Calculated properties

r2SCAN+D3(BJ)-ATM gives TiIrZnAl [F$\bar{4}$3m] a hole eff. mass (directional harmonic avg.) of 0.625 m_0.